DFT results

hydroxyl-covered MgO(111) with a starting bridging OH coverage of 13.1 nm⁻², after ligand exchange of 6.6 OH per nm² for Cl, 0.92 nm² cell; r2SCAN+rVV10; number of cleaved back bonds in the supercell 0.0
vacuum-separated ZrO2 (111) slab containing 5 cation planes and constructed from the cubic structure (space group Fm-3m), with 2 H2O taken up on each face per 45 Å² cell; r2SCAN+rVV10 (remark: not checked against measurements; the film left that phase as it relaxed, and what it became depends on the search; sensitive to the arrangement of H; the k-mesh can miss a band edge); IE (higher-E_vac face) 6.83 eV; ionisation energy I measured to the lower of the slab's two vacuum levels 6.57 eV; electron affinity of the surface with the higher vacuum level 2.22 eV; electron affinity of the surface with the lower vacuum level 1.97 eV; calculated energy gap (counting any surface states) 4.61 eV
monolayer MoS2 + 8.6 O/nm² adsorbed, 1.40 nm² cell; r2SCAN+rVV10 (remark: a rebuilt layer, which a real surface needn't reach); avg. Bader partial charge prior to modification, surface S binding 3 added O -0.66 e; Q_Bader (mean, after modification) of surface S bonded to 3 added O 2.48 e
polar orthorhombic (Pca21) HfO2 with Mg on 3.12% of the cation sites and compensating vacancies on 1.56% of the O sites, stress-free, one quasi-random Hf31MgO63 cell, lowest unconstrained path found for polarization reversal in 32 formula units; r2SCAN+rVV10 (remark: not checked against measurements); polarization reversal barrier 54.6 meV per formula unit
dissociative attachment process e + SO2Cl → Cl + SO2⁻ in the gas phase; r2SCAN-D4//ωB97X-D3(BJ) (remark: not checked against measurements); thermochemical threshold Eth(0 K) -0.41 eV
the aqueous cleavage of the Ga-As bond of Ga(OH)2(H2O)-AsH2 (a cluster model of GaAs) by water, 2 further explicit waters, in pure water, hydrolysis; ωB97M-V/C-PCM//B3LYP-D4 (remark: this method missed its lab check; the change with temperature is unreliable; the metal has fewer neighbors than in many solids, so may react far more easily than its film; the metal may hold too few waters; ωB97M-V's barriers on metals are below measured ones); log₁₀(k_TST/s⁻¹) per bond (pure H₂O, 80 °C) -0.8; log₁₀(k_TST/s⁻¹) per bond (pure H₂O, 160 °C) 0.1
gaseous SnCl4(PMe3), name: tetrachloro(trimethylphosphine)tin; binary-encounter-Bethe (BEB) theory on Hartree-Fock orbitals with an ωB97M-V threshold (remark: not checked against measurements); total ionization cross section at an incident electron energy of 10 eV 0.0550 Å²; total ionization cross section at an incident electron energy of 12 eV 0.474 Å²; total ionization cross section at an incident electron energy of 15 eV 3.20 Å²; total ionization cross section at an incident electron energy of 20 eV 9.49 Å²; total ionization cross section at an incident electron energy of 30 eV 18.4 Å²; total ionization cross section at an incident electron energy of 50 eV 25.6 Å²
2×1 dimer-reconstructed (100) face of Si0.5Ge0.5, with one H bonded to each dimer atom, once it has adsorbed 19.6 × 10¹⁴ O cm⁻², 1.23 nm² cell; r2SCAN+rVV10 (remark: a rebuilt layer, which a real surface needn't reach; one random arrangement of the alloy); mean net Bader charge before modification, lifted surface Ge atoms bonded to 3 added O atoms 0.14 e; ⟨q_Bader⟩ after modification, lifted surface Ge bonded to 3 added O 2.29 e
a-InGaO (In:Ga = 3:1), O atom (bonded to 3 In and 1 Ga; 2.93 Å from the defect) at an O vacancy (charge 0; the missing O was bonded to 1 In and 2 Ga; nearest metals Ga at 1.6 Å, Ga at 1.9 Å, In at 2.0 Å, Ga at 3.2 Å and In at 3.2 Å); r²SCAN (remark: such values missed their lab check; a learned potential made the glass); electric quadrupole coupling constant C_Q of the O-17 nucleus -2.59 MHz; ηQ 0.22
freestanding (-101)-oriented monoclinic Hf0.5Zr0.5O2 (P21/c) thin film with a thickness of 8 cation layers, Hf and Zr in alternate planes, with 3 H2O taken up on each face per 35 Å² cell; one-shot HSE06 on r2SCAN+rVV10 orbitals and geometries (remark: not checked against measurements; sensitive to the arrangement of H; the k-mesh can miss a band edge); ionisation energy (mean of both faces) 7.13 eV; electron affinity averaged over both surfaces 1.52 eV; calculated energy gap (counting any surface states) 5.60 eV
Mo–Hg pair (neutral atoms, isolated), lowest electronic state found, spin-unrestricted; scalar-relativistic MP2 (remark: unlike r2SCAN's); number of excess majority-spin electrons at a distance of 1.3 Å 2
α-quartz SiO2(0001) with 9.7 geminal silanols per nm², etch step (*O)SiF3 + MeOH(g) → *OH + SiF3(OCH3)(g) (MeOH breaking the last Si-O back bond; once the site has reacted with 1 HF), 1.44 nm² cell; rev-vdW-DF2//r2SCAN+rVV10 (remark: not checked against measurements; a better way to the gas may need less); E_des of the gaseous product 0.30 eV
Zn–Re pair (neutral atoms, isolated), lowest electronic state found, relative to the separate atoms; scalar-relativistic CCSD(T) (remark: not checked against measurements; lacks spin-orbit coupling, which matters here); V(r = 2 Å) 2.906 eV; V(r = 2.2 Å) 1.367 eV; V(r = 2.4 Å) 0.591 eV; V(r = 2.6 Å) 0.221 eV
amorphous oxide with a metal composition of In:Ga:Zn = 1:2:1, O atom (neighbours Ga at 1.83 Å (which has 3 O), Zn at 1.99 Å (4 O), In at 2.12 Å (5 O); 2.9 Å from the defect) at an O vacancy holding one H (charge 0; as H on metal; the missing O was bonded to 1 In, 2 Ga and 1 Zn; nearest metals Ga at 1.7 Å, In at 1.8 Å, Ga at 2.1 Å, Zn at 2.6 Å and Zn at 3.6 Å); r²SCAN (remark: not checked against measurements; a learned potential made the glass; this form is never the stable one in HSE06); Fermi contact coupling A_iso of ¹⁷O -37.5 MHz; ¹⁷O hyperfine coupling Axx (smallest-magnitude principal value) -25.9 MHz; intermediate-magnitude principal value of the ¹⁷O hyperfine tensor -26.4 MHz; largest-magnitude principal value of the ¹⁷O hyperfine tensor -60.3 MHz
the gas-phase ligand exchange RuF5 + Si2H6 → RuHF4 + SiH3SiH2F; CCSD(T)//ωB97X-D3(BJ) (remark: not checked against measurements); enthalpy of reaction at 298 K -217.2 kJ mol⁻¹
reaction CH2C* → CH2* + C* on Si-terminated hexagonal MoSi2(10-11); rev-vdW-DF2 (remark: this method missed its lab check; no saddle was found on the path); activation energy along the proposed path, from the adsorbed reactant 1.57 eV
amorphous oxide with a metal composition of In:Ga:Zn = 2:1:2, O atom (bonded to 2 Ga and 2 Zn; 2.35 Å from the defect) at interstitial H (charge -1; as H on metal; nearest metals Ga at 1.7 Å, Ga at 1.8 Å, In at 2.7 Å, Zn at 3.0 Å and Ga at 3.3 Å); LAK on r2SCAN geometries (remark: such values missed their lab check; a learned potential made the glass; usually not the lowest form at this charge); electric quadrupole coupling constant C_Q of the O-17 nucleus -1.36 MHz
the aqueous cleavage of the B-F bond of [BF3-F]⁻ by OH⁻, 3 further explicit waters, etchant at 1 mol/L, direct path with no adduct; DLPNO-CCSD(T)/CBS//B3LYP-D4 plus ωB97M-V/SMD solvation (remark: this method missed its lab check; continuum solvation is poor at so high a charge); Gibbs free energy of the reactant complex relative to the separated reactants at 25 °C 34.7 kJ mol⁻¹; ΔGTS vs. isolated reactants (B–O formation + B–F scission + H transfer, T = 25 °C) 198.1 kJ mol⁻¹; Gibbs free energy change from the separated reactants to the product complex at 25 °C -7.2 kJ mol⁻¹
chlorine transfer from adsorbed SiCl3N(C(CH3)(NCH3))(CH3) to the Si-terminated (011) face of IrSi (axis order b < a < c) to form SiCl2N(C(CH3)(NCH3))(CH3)* + Cl*; r2SCAN+rVV10//rev-vdW-DF2 (remark: the same calculation in rev-vdW-DF2 missed its lab check; DFT didn't follow the whole path); transition-state energy relative to the gas-phase reactant -1.16 eV
first transition state in the aqueous cleavage of the Si-Si bond of SiH-Si at a corner of a ten-atom cage cut from silicon and capped with H, as on a (111) face (a cluster model of silicon) by F⁻, 3 further explicit waters, etchant at 1 mol/L, associative path; at this point: Si-F forms; ωB97M-V/SMD//B3LYP-D4; Si-Si Wiberg bond order (bond to the leaving group) 0.91; q_IAO(central Si) 0.17 e; partial charge on the leaving silicon from intrinsic atomic orbital analysis 0.15 e; Si-F WBO (bond being formed) 0.10
rock-salt-structured MgO with Mg-site Be substitution (4 in 16 f.u.), one quasi-random cell, (111) film at +1% biaxial strain, space group P1, pseudocubic axes a ≤ b ≤ c, single domain at 0 K and fixed strain; r2SCAN+rVV10 with PBEsol's Born charges and ε∞ (remark: this method missed its lab check; for one orientation of the dopants; r2SCAN+rVV10 misses the rise in permittivity seen in real (Be,Mg)O films); lowest eigenvalue of ε(0) 8.95; middle principal value of the diagonalised static permittivity tensor 9.41; static relative permittivity εr (maximum principal value) 11.1
Nd-doped monoclinic HfO2 (P21/c) with Nd on 18.8% of cation sites and charge-compensating vacancies on 4.69% of O sites, stress-free, one quasi-random Hf26Nd6O61 cell; PBEsol (remark: not checked against measurements; the polar phase is strongly distorted); relative energy with respect to the ferroelectric Pca2_1 phase -3.8 meV per formula unit
Si-H bond cleavage in Si(GeH3)2(OH)-H (a cluster model of SiGe) by F⁻ in aqueous solution, 3 further explicit waters, etchant at 1 mol/L, associative path; ωB97M-V/C-PCM//B3LYP-D4 (remark: this method missed its lab check; rough, as its top isn't a saddle); Δ‡G at 25 °C (greatest increase from the reactants or any preceding local minimum) 82.3 kJ mol⁻¹; per-bond log10 TST rate (rate in s⁻¹) for 1 M etchant at T = 25 °C -1.6
gas-phase reaction ZnHCl → ZnCl + H; r2SCAN-D4//PBE0-D3(BJ); ΔH_diss(298 K) of the bond 329.0 kJ mol⁻¹
wurtzite AlN with Zn on 33.3% of the cation sites and V on 16.7% of the cation sites, stress-free, one quasi-random Al24Zn16V8N48 cell; r2SCAN+rVV10 (remark: not checked against measurements); cell length a 3.166 angstrom; unit-cell edge c 5.060 angstrom
aqueous conversion of [Cu(C2H3O2)(OH)(H2O)3] (square pyramidal, doublet, ligand bound by 1 carboxyl O) to [Cu(C2H3O2)(OH)(H2O)2] (square planar, doublet, ligand bound by 1 carboxyl O), balanced by liquid water; ligand, in any protonation state: acetate; ωB97M-V/SMD//B3LYP-D4 with no outer waters (remark: not checked against measurements); ΔG° at 25 °C 3.3 kJ mol⁻¹
SiHI2 on Si-terminated NiSi2(111); rev-vdW-DF2; adsorbate net charge from Bader charge analysis -0.13 e; adsorption-induced work function change at a coverage of one adsorbate per 1.15 nm² 0.08 eV; maximum harmonic vibrational wavenumber of the adsorbate 2114 cm^-1
bcc W(110) / L12 Al3Sc(111) junction, listed from the bottom up, matched at 12:3 surface cells, strained by up to 2.6%, close-packed rows parallel; r²SCAN (remark: this method missed its lab check; an idealized interface); work of adhesion between bottom W and top Al3Sc 4.06 J/m²
clean (111) facet of Cu, reaction [C4H9S]* + TaCl5 → Cl* + [C4H9S]TaCl4 at a full inhibitor layer of butanethiol (bound by BuSH → C4H9S* + ½ H2; 6.1 per nm²), less one molecule per cell,, 1.48 nm² cell, gas at 10 Pa; transition-state theory on optB88-vdW//r2SCAN+rVV10 (remark: not checked against measurements; from a constrained structure, not a true saddle; the top may be a constrained point on the way into the layer; with estimated vibrations); Arrhenius activation energy of the reaction from the adsorbed state at 400 °C 1.18 eV; log10 of the forward rate constant from the adsorbed state (s⁻¹) at 400 °C 3.3; base-10 logarithm of the reactive sticking coefficient, 400 °C -7.7
reaction 9 RhSi(s) + Rh(acac)3(g) → 2 Rh5Si3(s) + 3 SiO2(s) + 39/4 C(s) + 21/4 CH4(g), acac: acetylacetonate; optB88-vdW//rev-vdW-DF2 (remark: this method missed its lab check, putting depositions too far uphill); reaction energy (electronic) -16.74 eV; ΔrG at 200 °C, pi = 1 bar for every gas -19.14 eV; ΔrG at 300 °C, pi = 1 bar for every gas -19.58 eV; ΔrG at 400 °C, pi = 1 bar for every gas -19.98 eV
tetragonal ordered Ge0.25Si0.75 in P-4m2, Ag interstitial, an ordered alloy, in the growth that favours it most, with chemical potentials relative to the elements of 0 eV for Ag; r2SCAN with HSE06 band edges + a hydrogenic model with r2SCAN's band mass (remark: a lower state may be missing; not checked against measurements); defect formation energy ΔHD,q (q = 0, EF = EV) 2.75 eV
freestanding (-101)-oriented monoclinic HfO2 (P21/c) thin film with a thickness of 8 cation layers, at +3% biaxial strain, bare; HSE06 on r2SCAN+rVV10 geometries (remark: this method missed its lab check; the k-mesh can miss a band edge); ionization energy from the bulk VBM averaged over both surfaces 7.22 eV